TaRe4Al4 (I4/mmm) by a learned potential, quasi-harmonic to first order, on a structure that the potential relaxed and DFT didn't -> mean linear thermal expansivity at room temperature calculated with a machine-learned force field (MLFF) 6.2 ×10⁻⁶ K⁻¹, mean linear thermal expansion coefficient from 300 to 1000 K predicted by a machine-learning potential 6.8 ×10⁻⁶ K⁻¹, mean Grüneisen constant at room temperature using a machine-learned force field 1.64, (∂P/∂T)_V at room temperature from a machine-learned interatomic potential 4.14 MPa/K, a-axis CTE at room temperature (MLIP) 5.3 ×10⁻⁶ K⁻¹, linear thermal expansion coefficient along the b axis at room temperature from a machine-learned potential 5.3 ×10⁻⁶ K⁻¹
FeCo₂Ge (Fm3̄m, #225) by a learned potential, quasi-harmonic to first order, on a structure that the potential relaxed and DFT didn't -> mean linear thermal expansivity at room temperature calculated with a machine-learned force field (MLFF) 9.6 ×10⁻⁶ K⁻¹, mean linear thermal expansion coefficient from 300 to 1000 K predicted by a machine-learning potential 10.3 ×10⁻⁶ K⁻¹, mean Grüneisen constant at room temperature using a machine-learned force field 1.67, (∂P/∂T)_V at room temperature from a machine-learned interatomic potential 5.50 MPa/K, a-axis CTE at room temperature (MLIP) 9.6 ×10⁻⁶ K⁻¹, linear thermal expansion coefficient along the b axis at room temperature from a machine-learned potential 9.6 ×10⁻⁶ K⁻¹
rock-salt TiC by a learned potential, quasi-harmonic to first order, on a structure that the potential relaxed and DFT didn't -> mean linear thermal expansivity at room temperature calculated with a machine-learned force field (MLFF) 5.4 ×10⁻⁶ K⁻¹, mean linear thermal expansion coefficient from 300 to 1000 K predicted by a machine-learning potential 7.0 ×10⁻⁶ K⁻¹, mean Grüneisen constant at room temperature using a machine-learned force field 1.52, (∂P/∂T)_V at room temperature from a machine-learned interatomic potential 4.20 MPa/K, a-axis CTE at room temperature (MLIP) 5.4 ×10⁻⁶ K⁻¹, linear thermal expansion coefficient along the b axis at room temperature from a machine-learned potential 5.4 ×10⁻⁶ K⁻¹ [experiment: linear thermal expansion coefficient 7.4 10⁻⁶/K (B1 (NaCl), MC_x), linear thermal expansion coefficient 7.74 10⁻⁶/K (NaCl type, ceramic, 293 to 1273 K)]
Sc₂Cd₃Ge₃S₁₂ (P312, #149) by a learned potential, quasi-harmonic to first order, on a structure that the potential relaxed and DFT didn't -> mean linear thermal expansivity at room temperature calculated with a machine-learned force field (MLFF) 10.1 ×10⁻⁶ K⁻¹, mean linear thermal expansion coefficient from 300 to 1000 K predicted by a machine-learning potential 10.8 ×10⁻⁶ K⁻¹, mean Grüneisen constant at room temperature using a machine-learned force field 0.34, (∂P/∂T)_V at room temperature from a machine-learned interatomic potential 0.43 MPa/K, a-axis CTE at room temperature (MLIP) 14.9 ×10⁻⁶ K⁻¹, linear thermal expansion coefficient along the b axis at room temperature from a machine-learned potential 14.9 ×10⁻⁶ K⁻¹
ReMoSi₂ (P6̄m2, #187) by a learned potential, quasi-harmonic to first order, on a structure that the potential relaxed and DFT didn't -> mean linear thermal expansivity at room temperature calculated with a machine-learned force field (MLFF) 4.8 ×10⁻⁶ K⁻¹, mean linear thermal expansion coefficient from 300 to 1000 K predicted by a machine-learning potential 5.4 ×10⁻⁶ K⁻¹, mean Grüneisen constant at room temperature using a machine-learned force field 1.31, (∂P/∂T)_V at room temperature from a machine-learned interatomic potential 3.22 MPa/K, a-axis CTE at room temperature (MLIP) 3.0 ×10⁻⁶ K⁻¹, linear thermal expansion coefficient along the b axis at room temperature from a machine-learned potential 3.0 ×10⁻⁶ K⁻¹
Pd₃La (Pm3̄m, #221) by a learned potential, quasi-harmonic to first order, on a structure that the potential relaxed and DFT didn't -> mean linear thermal expansivity at room temperature calculated with a machine-learned force field (MLFF) 13.1 ×10⁻⁶ K⁻¹, mean linear thermal expansion coefficient from 300 to 1000 K predicted by a machine-learning potential 13.4 ×10⁻⁶ K⁻¹, mean Grüneisen constant at room temperature using a machine-learned force field 2.19, (∂P/∂T)_V at room temperature from a machine-learned interatomic potential 4.88 MPa/K, a-axis CTE at room temperature (MLIP) 13.1 ×10⁻⁶ K⁻¹, linear thermal expansion coefficient along the b axis at room temperature from a machine-learned potential 13.1 ×10⁻⁶ K⁻¹
YBO3 (R-3c) by a learned potential, quasi-harmonic to first order, on a structure that the potential relaxed and DFT didn't -> mean linear thermal expansivity at room temperature calculated with a machine-learned force field (MLFF) 2.1 ×10⁻⁶ K⁻¹, mean linear thermal expansion coefficient from 300 to 1000 K predicted by a machine-learning potential 3.2 ×10⁻⁶ K⁻¹, mean Grüneisen constant at room temperature using a machine-learned force field 0.40, (∂P/∂T)_V at room temperature from a machine-learned interatomic potential 0.92 MPa/K, a-axis CTE at room temperature (MLIP) -2.2 ×10⁻⁶ K⁻¹, linear thermal expansion coefficient along the b axis at room temperature from a machine-learned potential -2.2 ×10⁻⁶ K⁻¹
Al₆Ga₆Nd₄Na (Im3̄m, #229) by a learned potential, quasi-harmonic to first order, on a structure that the potential relaxed and DFT didn't -> mean linear thermal expansivity at room temperature calculated with a machine-learned force field (MLFF) 15.8 ×10⁻⁶ K⁻¹, mean linear thermal expansion coefficient from 300 to 1000 K predicted by a machine-learning potential 16.4 ×10⁻⁶ K⁻¹, mean Grüneisen constant at room temperature using a machine-learned force field 1.60, (∂P/∂T)_V at room temperature from a machine-learned interatomic potential 3.05 MPa/K, a-axis CTE at room temperature (MLIP) 15.8 ×10⁻⁶ K⁻¹, linear thermal expansion coefficient along the b axis at room temperature from a machine-learned potential 15.8 ×10⁻⁶ K⁻¹